Calculated properties

gaseous PHBr2⁻ (doublet, anion of: dibromophosphine) was studied in ωB97X-D3(BJ), where its distance between the phosphorus and hydrogen atoms equals 1.408 Å, its center-to-ligand P-Br separation equals 2.518 Å, its angle Br-P-Br equals 166 degrees and its angle Br-P-H equals 85 degrees.
Within ωB97X-D3(BJ), gaseous PH2(SMe)⁺ (doublet, cation of: (methanethiolato)phosphine) is found to have a center-to-ligand P-H separation of 1.409 Å, a distance between the phosphorus and sulfur atoms of 2.019 Å, an angle H-P-H of 106 degrees, a θ_min(H–P–S) of 103 degrees and a maximum bond angle θ(H-P-S) of 107 degrees.
Within PBE0-D3(BJ), gaseous PH2(OMe) is found to have a central-atom-to-ligand P-H distance of 1.433 Å, a central-atom-to-ligand P-O distance of 1.635 Å, an IAO partial charge of the central P atom of 0.49 e and a QTAIM charge on the central P of 1.82 e.